First-principles data

a-In-Zn-O (cation ratio In:Zn = 1:2), Zn atom (bonded to 4 O; 2.54 Å from the defect) at interstitial H (charge -1; as a hydroxyl; nearest metals Zn at 2.2 Å, Zn at 2.4 Å, Zn at 2.5 Å, Zn at 2.5 Å and Zn at 2.6 Å) by r2SCAN (remark: such values missed their lab check; a learned potential made the glass; it may ionize in a larger cell; metals trap two of the electrons, and in HSE06 such forms are almost never as stable as charge +1; includes a lasting rearrangement of the glass) -> quadrupole coupling C_Q of ⁶⁷Zn 19.5 MHz, field-gradient asymmetry η 0.74
a-Ga-Zn-O (cation ratio Ga:Zn = 1:5), Zn atom (bonded to 4 O; 3.79 Å from the defect) at interstitial H (charge -1; as a hydroxyl; nearest metals Ga at 2.4 Å, Zn at 2.4 Å, Zn at 2.8 Å, Zn at 3.0 Å and Zn at 3.1 Å) by LAK on r²SCAN geometries (remark: such values missed their lab check; a learned potential made the glass; metals trap two of the electrons, and in HSE06 such forms are almost never as stable as charge +1; includes a lasting rearrangement of the glass) -> quadrupole coupling C_Q of ⁶⁷Zn 18.6 MHz
amorphous Ga-Zn oxide (Ga:Zn = 2:1), Zn atom (bonded to 4 O; 3.66 Å from the defect) at an O vacancy holding one H (charge +1; as H on metal; the missing O was bonded to 2 Ga and 1 Zn; nearest metals Ga at 1.6 Å, Zn at 1.9 Å, Ga at 2.1 Å, Zn at 3.4 Å and Zn at 3.7 Å) by LAK on r²SCAN geometries (remark: such values missed their lab check; a learned potential made the glass) -> quadrupole coupling C_Q of ⁶⁷Zn 30.5 MHz
amorphous In-Ga-Zn oxide (In:Ga:Zn = 1:1:4), Zn atom (bonded to 4 O at 1.93 to 1.98 Å), defect-free, quenched sample 5 by r2SCAN (remark: such values missed their lab check; a learned potential made the glass) -> quadrupole coupling C_Q of ⁶⁷Zn -17.0 MHz, field-gradient asymmetry η 0.53
a-In–Ga–Zn–O with cation ratio In:Ga:Zn = 5:1:6, Zn atom (bonded to 4 O; 3.65 Å from the defect) at an O vacancy with one H 2.7 Å away (charge -1; as H on metal; the missing O was bonded to 1 In, 1 Ga and 1 Zn; the metals nearest to the vacant site are Ga at 1.6 Å, Zn at 1.7 Å, In at 2.3 Å, Zn at 3.2 Å and Zn at 3.7 Å) by LAK on r²SCAN geometries (remark: such values missed their lab check; a learned potential made the glass; it may ionize in a larger cell; metals trap two of the electrons, and in HSE06 such forms are almost never as stable as charge +1) -> quadrupole coupling C_Q of ⁶⁷Zn -16.8 MHz
a-In-Zn-O (cation ratio In:Zn = 1:3), Zn atom (bonded to 4 O; 3.95 Å from the defect) at an O vacancy holding two H (charge 0; as two H on metals; the missing O was bonded to 3 In and 1 Zn; nearest metals In at 1.7 Å, Zn at 2.3 Å, In at 2.4 Å, In at 2.7 Å and In at 3.6 Å) by HSE06 on r²SCAN geometries (remark: such values missed their lab check; a learned potential made the glass) -> quadrupole coupling C_Q of ⁶⁷Zn 19.7 MHz
a-Ga-Zn-O (cation ratio Ga:Zn = 1:2), Zn atom (bonded to 4 O at 1.88 to 2.04 Å), defect-free, quenched sample 5 by r2SCAN (remark: such values missed their lab check; a learned potential made the glass) -> quadrupole coupling C_Q of ⁶⁷Zn -22.0 MHz, field-gradient asymmetry η 0.54
a-In-Zn-O (cation ratio In:Zn = 1:5), Zn atom (bonded to 5 O; to 4 O without the defect; 3.97 Å from the defect) at an O vacancy (charge +2; the missing O was bonded to 2 In and 2 Zn; nearest metals Zn at 2.3 Å, Zn at 2.4 Å, In at 2.4 Å, In at 2.7 Å and Zn at 2.9 Å) by r2SCAN (remark: such values missed their lab check; a learned potential made the glass) -> quadrupole coupling C_Q of ⁶⁷Zn 30.2 MHz, field-gradient asymmetry η 0.43
a-In-Zn-O (cation ratio In:Zn = 1:1), Zn atom (bonded to 4 O; 3.66 Å from the defect) (the lower in coupling of 2 such) at an O vacancy holding one H (charge -1; as H on metal; the missing O was bonded to 1 In and 2 Zn; nearest metals Zn at 1.7 Å, Zn at 1.9 Å, In at 2.1 Å, Zn at 3.3 Å and Zn at 3.5 Å) by LAK on r²SCAN geometries (remark: such values missed their lab check; a learned potential made the glass; it may ionize in a larger cell; metals trap two of the electrons, and in HSE06 such forms are almost never as stable as charge +1) -> quadrupole coupling C_Q of ⁶⁷Zn -20.6 MHz
amorphous In-Ga-Zn oxide (In:Ga:Zn = 2:1:3), Zn atom (bonded to 4 O at 1.94 to 2.02 Å), defect-free, quenched sample 4 by HSE06 on r²SCAN geometries (remark: such values missed their lab check; a learned potential made the glass) -> quadrupole coupling C_Q of ⁶⁷Zn -7.8 MHz
a-In-Zn-O (cation ratio In:Zn = 2:1), Zn atom (bonded to 5 O at 1.94 to 2.16 Å), defect-free, quenched sample 3 by r2SCAN (remark: such values missed their lab check; a learned potential made the glass) -> quadrupole coupling C_Q of ⁶⁷Zn -17.8 MHz, field-gradient asymmetry η 0.77
a-In–Ga–Zn–O with cation ratio In:Ga:Zn = 1:4:1, Zn atom (bonded to 4 O; 2.21 Å from the defect) at an O vacancy holding one H (charge +1; as H on metal; the missing O was bonded to 1 In, 1 Ga and 1 Zn; nearest metals Ga at 1.9 Å, In at 2.1 Å, Zn at 2.2 Å, Ga at 3.5 Å and Zn at 3.6 Å) by LAK on r²SCAN geometries (remark: such values missed their lab check; a learned potential made the glass) -> quadrupole coupling C_Q of ⁶⁷Zn 27.8 MHz
a-In–Ga–Zn–O with cation ratio In:Ga:Zn = 1:2:1, Zn atom (with a share of the trapped electrons; neighbours O at 1.94, 2.01 and 2.02 Å; nearest metal Ga at 2.44 Å; 1.58 Å from the defect) at an O vacancy holding one H (charge -1; as H on metal; the missing O was bonded to 2 In and 1 Ga; nearest metals Zn at 1.6 Å, Ga at 1.7 Å, In at 2.3 Å, In at 2.5 Å and In at 3.7 Å) by HSE06 on r²SCAN geometries (remark: such values missed their lab check; a learned potential made the glass; metals trap two of the electrons, and in HSE06 such forms are almost never as stable as charge +1; the sign means little, as η is near 1) -> quadrupole coupling C_Q of ⁶⁷Zn 19.0 MHz, field-gradient asymmetry η 0.93
a-Ga-Zn-O (cation ratio Ga:Zn = 5:1), Zn atom (bonded to 4 O at 1.91 to 2.03 Å), defect-free, quenched sample 5 by r2SCAN (remark: such values missed their lab check; a learned potential made the glass) -> quadrupole coupling C_Q of ⁶⁷Zn -18.7 MHz, field-gradient asymmetry η 0.88
a-In–Ga–Zn–O with cation ratio In:Ga:Zn = 1:1:2, Zn atom (bonded to 4 O and 1 H; to 4 O without the defect; 2.18 Å from the defect) at interstitial H (charge -1; as H on metal; nearest metals Ga at 1.7 Å, Zn at 2.2 Å, In at 2.2 Å, Zn at 2.8 Å and In at 3.1 Å) by HSE06 on r²SCAN geometries (remark: such values missed their lab check; a learned potential made the glass; usually not the lowest form at this charge) -> quadrupole coupling C_Q of ⁶⁷Zn 12.5 MHz
a-In–Ga–Zn–O with cation ratio In:Ga:Zn = 3:1:2, Zn atom (bonded to 4 O; 2.74 Å from the defect) at interstitial H (charge +1; as a hydroxyl; nearest metals Zn at 2.4 Å, In at 2.5 Å, Zn at 2.7 Å, In at 2.8 Å and Ga at 2.8 Å) by r2SCAN (remark: such values missed their lab check; a learned potential made the glass) -> quadrupole coupling C_Q of ⁶⁷Zn 32.7 MHz, field-gradient asymmetry η 0.84
a-In–Ga–Zn–O with cation ratio In:Ga:Zn = 5:1:3, Zn atom (bonded to 5 O; to 4 O without the defect; 2.98 Å from the defect) at an O vacancy with one H 3.7 Å away (charge +1; as H on metal; the missing O was bonded to 3 In and 1 Zn; the metals nearest to the vacant site are Zn at 1.6 Å, In at 2.1 Å, In at 2.6 Å, Zn at 3.0 Å and In at 3.0 Å) by HSE06 on r²SCAN geometries (remark: such values missed their lab check; a learned potential made the glass) -> quadrupole coupling C_Q of ⁶⁷Zn 16.8 MHz
amorphous Ga-Zn oxide (Ga:Zn = 1:1), Zn atom (bonded to 3 O; to 4 O without the defect; 1.89 Å from the defect) at an O vacancy (charge 0; the missing O was bonded to 1 Ga and 3 Zn; nearest metals Zn at 1.6 Å, Zn at 1.6 Å, Zn at 1.9 Å, Ga at 2.2 Å and Ga at 3.2 Å) by r2SCAN (remark: such values missed their lab check; a learned potential made the glass) -> quadrupole coupling C_Q of ⁶⁷Zn 7.5 MHz, field-gradient asymmetry η 0.79
a-In–Ga–Zn–O with cation ratio In:Ga:Zn = 1:3:6, Zn atom (with a share of the trapped electrons; neighbours O at 1.94, 1.95 and 2.01 Å; nearest metal In at 2.56 Å; 3.58 Å from the defect) at interstitial H (charge -1; as a hydroxyl; nearest metals Zn at 2.3 Å, Zn at 2.4 Å, Ga at 2.6 Å, Zn at 2.6 Å and In at 3.0 Å) by LAK on r²SCAN geometries (remark: such values missed their lab check; a learned potential made the glass; metals trap two of the electrons, and in HSE06 such forms are almost never as stable as charge +1; includes a lasting rearrangement of the glass) -> quadrupole coupling C_Q of ⁶⁷Zn 14.0 MHz, field-gradient asymmetry η 0.35
amorphous InGaZnO4 of low density (5.53 g/cm³), Zn atom (bonded to 5 O; 3.84 Å from the defect) at two interstitial H from a split H2 (charge 0; as one H on metal and a hydroxyl; the metals nearest to either H are Zn at 1.6 Å, Ga at 2.4 Å, Zn at 2.5 Å, Ga at 2.6 Å and Zn at 2.7 Å) by LAK on r²SCAN geometries (remark: such values missed their lab check; a learned potential made the glass) -> quadrupole coupling C_Q of ⁶⁷Zn -20.9 MHz